formula  symmetry  system  method  remark  result
ZrGeSiN4  Imma  -0.5% biaxial strain in the (001) plane  HSE06  -  theoretical VBM–CBM gap 1.57 eV
BaLaTi2N5  P4/mmm  -  BEEF-vdW  -  DOS within ~0.2 eV of E_F 0.635 states/eV per atom
ZnInSbSe  R3m  -  SevenNet-l3i5 (machine-learned potential)  -  isotropic shear modulus μ (Hill approximation) 14.94 GPa; E_VRH 40.00 GPa; C11 58.97 GPa; C12 30.10 GPa; C13 30.10 GPa; C33 74.97 GPa
Na4In4Po3Te  Cm  -  PET-MAD-S 1.6 (machine-learned potential)  without LO-TO splitting  highest Γ-point phonon frequency 195 cm^-1
V5Se2  I4/mmm  -  r2SCAN+D3(BJ)  -  formation energy -0.44 eV/atom
Hg3PI3  Pm  with the lattice vectors of Hg3AsI3  TASK  -  electron effective mass m* 0.14 mₑ
Ti3HfSSe7  Cm  on the lattice of Sn3HfSSe7  rVV10  doubtful: the cells may differ in a second way, such as a distortion that only some of them made, so their differences needn't come from the stated change  theoretical minimum direct band gap 0.321 eV
Mn2Ni3  R-3m  (10-10) in-plane biaxial strain of -3.6%, no out-of-plane cell relaxation  SOGGA11  doubtful  DOS within ~0.2 eV of E_F 1.616 states/eV per atom; maximum site-projected spin moment 0.350 μ_B
Sn2Cd3Se2Te3  C2/m  -  r2SCAN  -  ρ 6.653 g/cm3; average nearest-neighbour interatomic distance 2.924 Å; unit cell dimension a 14.09 Å; b 4.292 Å; lattice constant c 10.49 Å; β angle of the conventional unit cell 118.6 deg
ordered Cd0.2Hg0.6Mg0.2Te  R3m  pressurized to 1.5 GPa  HSE06  -  volume strain ε_V -3.424 %
Cu3AgZn2Si2Te8  C2  biaxially strained by +0.5% in the (010) plane  ωB97X  -  theoretical minimum direct band gap 5.154 eV; median energy of optical transitions 9.074 eV
Rh2Pd3Pt3  C222  -  OFR2  -  DOS within ~0.2 eV of E_F 1.919 states/eV per atom
Ge6PbSe8  R-3  -  optB88-vdW  -  DOS within ~0.4 eV of E_F 0.389 states/eV per atom
Pb4MnSe2Te3  I4mm  +2.4% biaxial strain in the (001) plane  HSE06  not the ground state  (001) out-of-plane strain -0.445 %
AgHgSI  Pmma  biaxially strained by +0.8% in the (001) plane  PET-OMat-S (machine-learned potential)  -  total energy per atom referenced to zero strain 0.325 meV atom⁻¹; average in-plane stress (tensile positive) 0.216 GPa
Na2Te5  C2/m  -  HSE06  -  formation energy -0.44 eV/atom
CdScSbS  R3m  with the lattice vectors of CdInSbS  PBEsol  -  bulk modulus 41 GPa
FeCo3Al2  P4/mmm  ε_[001] = +0.5%, uniaxial  PBEsol+SOC  -  total magnetic moment per atom 0.85 μ_B/atom
Ag2CrO2  P-3m1  120° spin spiral  LDA  -  total magnetic moment per atom 0.00 μ_B/atom
Mn2Ir  C2/m  at 6 GPa  LDA  -  DOS within ~0.2 eV of E_F 0.972 states/eV per atom
Mn2FeGe3  Cmmm  -  LDA  -  atomic volume 13.8 Å^3/atom
NbReS3Se  P3m1  -  r2SCAN+rVV10  -  formation energy -0.71 eV/atom
TlPbIBr2  Cmc21  -  HSE06  -  theoretical VBM–CBM gap 3.25 eV
Sr2CuInO3S  P4/nmm  -  PBEsol  -  atomic volume 15.9 Å^3/atom